Compound & Space group & Case & Method & r2SCAN+U bandgap with 4f electrons treated as valence [eV] \\
\hline
EuMgF4 & Cmcm & - & r2SCAN+U, with Eu²⁺ and U = 5 eV & 3.34 \\
SrEuSe2 & P63mc & - & r2SCAN+U, with Eu²⁺ and U = 5 eV & 1.70 \\
CaEu(CO$_{3}$)$_{2}$ & No. 11 & - & r2SCAN+U, with Eu²⁺ and U = 5 eV & 3.69 \\
Eu$_{2}$SiS$_{4}$ & No. 4 & - & r2SCAN+U, with Eu²⁺ and U = 5 eV & 2.21 \\
Eu$_{2}$OsH$_{6}$ & No. 139 & - & r2SCAN+U, with Eu²⁺ and U = 5 eV & 1.49 \\
EuO & No. 194 & - & r2SCAN+U, with Eu²⁺ and U = 5 eV & 0.51 \\
EuSiO$_{3}$ & No. 36 & - & r2SCAN+U, with Eu²⁺ and U = 5 eV & 1.87 \\
Eu$_{3}$(PO$_{4}$)$_{2}$ & No. 147 & - & r2SCAN+U, with Eu²⁺ and U = 5 eV & 2.78 \\
EuAl$_{2}$H$_{8}$ & No. 82 & - & r2SCAN+U, with Eu²⁺ and U = 5 eV & 2.93 \\
Eu$_{2}$AsI & No. 166 & - & r2SCAN+U, with Eu²⁺ and U = 5 eV & 0.71 \\
Li$_{2}$SrEuF$_{6}$ & No. 225 & - & r2SCAN+U, with Eu²⁺ and U = 5 eV & 3.91 \\
Yb2ZrS4 & Cmmm & U: 5, valence: 2 & r2SCAN+U, with Yb²⁺ and U = 5 eV & 0.24 \\
Eu(OCN)2 & Fdd2 & - & r2SCAN+U, with Eu²⁺ and U = 5 eV & 3.30 \\
EuSeO3 & R3m & - & r2SCAN+U, with Eu²⁺ and U = 5 eV & 2.96 \\
CaTm4C2O3 & R-3m & U: 5, valence: 3 & r2SCAN+U, with Tm³⁺ and U = 5 eV & 0.09 \\
Eu$_{3}$Br$_{5}$Cl & No. 44 & - & r2SCAN+U, with Eu²⁺ and U = 5 eV & 3.52 \\